DFT results

At the LDA level, orthorhombic RuNbVTa (space group Imma) (remark: doubtful: it includes the strain energy of another functional's geometry) shows a ΔH_f of -0.20 eV/atom. According to SevenNet-l3i5 (machine-learned potential), B27 TiSi (under biaxial strain of +1% in the (001) plane, other dimensions fixed) (remark: without LO-TO splitting) has a highest-frequency Γ mode without LO–TO splitting of 422 cm⁻¹. At the r2SCAN level, orthorhombic In2B3P5 (space group Imm2) (in the Ga2B3P5 lattice) shows a nearest-neighbor distance averaged over all atoms of 2.019 Å and an average In-site bond length (4 nearest neighbors) of 2.409 Å. According to PBEsol, tetragonal ordered Sc2Hf0.5Ti0.5In3 (space group I4/mmm) (under biaxial strain of +2.25% in the (001) plane, other dimensions fixed) has a lowest q = 0 optical phonon frequency ν_opt (minus sign if imaginary) of 63.83 cm⁻¹. At the r2SCAN level, rhombohedral SnLa2BaO6 (space group R3) shows a lowest q = 0 optical phonon frequency ν_opt (minus sign if imaginary) of 82.82 cm⁻¹, an average ε_∞ of 4.021, a directionally averaged long-wavelength refractive index of 2.005 and a birefringence (n_e − n_o) of -0.070. According to PET-MAD-S 1.6 (machine-learned potential), cubic SnAuAg (space group F-43m) has a ΔH_f of -0.02 eV/atom. At the RS-DDH level, rhombohedral CsSbCl6 (space group R-3) shows a calculated minimum direct energy gap of 4.899 eV. At the r2SCAN level, rhombohedral Sc3C2 (space group R-3c) shows an atomic volume of 15.2 A^3/atom. According to PET-OMAD-S (machine-learned potential), Hf2AgCu (space group P4/mmm) has a ΔH_f of -0.05 eV/atom. According to LDA, tetragonal ordered Zr4Al0.5In0.5 (space group P4/m) has a near-Fermi-level density of states (DOS, window half-width ≈ 0.2 eV) of 1.108 states/eV per atom. According to r2SCAN, tetragonal Al2CuLiSe4 (space group I-42m) has a ΔH_f of -0.99 eV/atom. At the r2SCAN level, Nb3Ru (space group Pm-3n) shows a near-Fermi-level density of states (DOS, window half-width ≈ 0.2 eV) of 0.667 states/eV per atom.